DFT results

Within r2SCAN+rVV10, the (0001) surface plane of rhombohedral Ca2HgPb2SnAs2Se2 (R-3m) is found to have a surface energy γ of 0.3 J m⁻².